DFT results

PBEsol run on monoclinic magnesium cadmium zinc oxide MgCd2ZnO4 (space group Pm), +1% uniaxial strain along [001] finished: electron effective mass m* = 0.14 m_e
RPBE run on Mg2CdZnSe4 (space group P4mm) (remark: doubtful) finished: electron effective mass m* = 0.24 m_e
GLLB-SC run on tungsten molybdenum sulfide WMo3S8, nanosheet, +1.5% uniaxial strain along a shortest lattice vector finished: electron effective mass m* = 0.38 m_e
AM05 run on hexagonal CO2 (space group P6_222) finished: electron effective mass m* = 1.19 m_e
r2SCAN run on monoclinic LaYTaNbO8 (space group P2) finished: electron effective mass m* = 3.00 m_e
mBJ run on monoclinic mercury zinc selenide HgZn5Se6 (space group Pm) finished: electron effective mass m* = 0.18 m_e
revPBE run on lanarkite-type Pb2MoO5, +2% uniaxial strain along [010] (remark: doubtful) finished: electron effective mass m* = 1.16 m_e
r2SCAN run on rhombohedral yttrium indium nitride YIn4N5 (space group R-3m) finished: electron effective mass m* = 0.13 m_e